Computed values

| Formula | Theory | Remark | Cahill-Pohl minimum thermal conductivity at 300 K [W/(m K)] | Cahill-Pohl minimum thermal conductivity at high temperature [W/(m K)] | Longitudinal speed of sound [km/s] | Transverse speed of sound [km/s] |
|---|---|---|---|---|---|---|
| amorphous germanium-arsenic-selenium (44 at.% Ge, 21 at.% As and 35 at.% Se) | r2SCAN+rVV10 | a learned potential made the glass; its conductivities tend to be high | 0.40 | 0.41 | 3.05 | 1.69 |
| amorphous Si53Al47 oxynitride with 7% N | r2SCAN+rVV10 | a learned potential made the glass | 1.3 | 1.5 | 6.97 | 4.03 |
| a-Si<sub>17.6</sub>La<sub>7.4</sub>Ti<sub>6.7</sub>Al<sub>3.5</sub>O<sub>64.9</sub> | r2SCAN+rVV10 | a learned potential made the glass | 0.96 | 1.1 | 5.23 | 2.94 |
| a-Ti<sub>20.5</sub>Zr<sub>8.5</sub>Al<sub>5.1</sub>O<sub>65.8</sub> | r2SCAN+rVV10 | a learned potential made the glass | 1.2 | 1.5 | 6.47 | 3.44 |
| a-Si<sub>22.2</sub>Ca<sub>9.3</sub>Ba<sub>7.4</sub>O<sub>61.1</sub> | r2SCAN+rVV10 | a learned potential made the glass | 0.87 | 0.96 | 4.99 | 2.71 |
| a-Ti<sub>16</sub>Ta<sub>10.1</sub>Al<sub>6.5</sub>O<sub>67.3</sub> | r2SCAN+rVV10 | a learned potential made the glass | 1.0 | 1.2 | 5.20 | 2.86 |
| a-Ti<sub>10.5</sub>Ga<sub>10.2</sub>Ge<sub>7.4</sub>Si<sub>7</sub>O<sub>65</sub> | r2SCAN+rVV10 | a learned potential made the glass | 0.96 | 1.1 | 5.10 | 2.88 |
| amorphous silicon-tellurium (18 at.% Si and 82 at.% Te) | r2SCAN+rVV10 | a learned potential made the glass; its conductivities tend to be high | 0.22 | 0.23 | 2.15 | 1.16 |
| amorphous As22Ge14Se64 | r2SCAN+rVV10 | a learned potential made the glass; its conductivities tend to be high | 0.24 | 0.25 | 2.07 | 1.12 |
| a-La<sub>22.3</sub>Si<sub>11.3</sub>Al<sub>4.2</sub>O<sub>62.3</sub> | r2SCAN+rVV10 | a learned potential made the glass | 0.81 | 0.89 | 4.80 | 2.47 |
| a-Al<sub>18.8</sub>Hf<sub>12.4</sub>Y<sub>6.4</sub>O<sub>62.5</sub> | r2SCAN+rVV10 | a learned potential made the glass | 1.1 | 1.3 | 5.71 | 3.04 |
| a-La<sub>21.8</sub>Ti<sub>15.2</sub>O<sub>63</sub> | r2SCAN+rVV10 | a learned potential made the glass | 0.84 | 0.92 | 4.84 | 2.49 |
| a-Al<sub>36.2</sub>Si<sub>3.1</sub>O<sub>60.6</sub> | r2SCAN+rVV10 | a learned potential made the glass | 1.5 | 2.0 | 8.02 | 4.50 |
| a-Hf<sub>25.8</sub>Ti<sub>4.4</sub>La<sub>3.7</sub>O<sub>66</sub> | r2SCAN+rVV10 | a learned potential made the glass | 0.92 | 1.0 | 4.92 | 2.49 |
| amorphous GeSb4Te7 | r2SCAN+rVV10 | a learned potential made the glass; its conductivities tend to be high | 0.24 | 0.24 | 2.23 | 1.18 |
| a-Ta<sub>22.5</sub>Ti<sub>4.1</sub>Si<sub>3</sub>O<sub>70.4</sub> | r2SCAN+rVV10 | a learned potential made the glass | 0.78 | 0.84 | 4.07 | 2.27 |